Computed values

We ran r²SCAN on a Ga atom (bonded to 4 O; 3.48 Å from the defect) at an O vacancy (charge +2; the missing O was bonded to 3 In; nearest metals In at 1.9 Å, In at 2.3 Å, In at 2.3 Å, Ga at 3.0 Å and Ga at 3.5 Å) in a-InGaZnO$_4$ (cooling rate 3 K/ps) (remark: such values missed their lab check; a learned potential made the glass) and found that its ⁷¹Ga quadrupole coupling C_Q (eQV_zz/h) is 10.3 MHz and its asymmetry parameter of the nuclear quadrupole interaction is 0.69.